[r2SCAN+rVV10//rev-vdW-DF2] cyclo[C(CHCH2)CHCHCHCH] on the mixed Ni/Si-terminated (010) surface of NiSi (b < a < c setting) (remark: the same calculation in rev-vdW-DF2 missed its lab check): ΔEf [CH4(g)/H2(g) reference] = 6.22 eV
[RPBE//rev-vdW-DF2] adsorbed Cl atom on the Al-terminated Al3Ta(110) surface precovered with 8.6 C atoms/nm², supercell area of 1.4 nm² (remark: the same calculation in rev-vdW-DF2 missed its lab check on clean surfaces; the surface itself rearranges; the layer rearranges into a lower form than its reference; the layer has a lower arrangement that the search missed; may include a further rebuilding of the surface): ΔE_ads (negative for stable adsorption) = -4.36 eV